Computed values

r2SCAN gives GdMoC2 (Pnma, no. 62) (remark: the magnetic order is undecided) a net magnetic moment μ of 0.00 μB/atom.
r2SCAN predicts that AgAu5 (Cm, no. 8) has a ΔHf of -0.03 eV/atom.
r2SCAN predicts that bcc vanadium has a ΔHf of 0.00 eV/atom.
G0W0 with the Wannier-Mott model (from r2SCAN) predicts that α-NaFeO2-type SrHfN2 (remark: with the binding by the Wannier-Mott model) has a lowest direct exciton energy (G0W0+BSE) of 1.78 eV.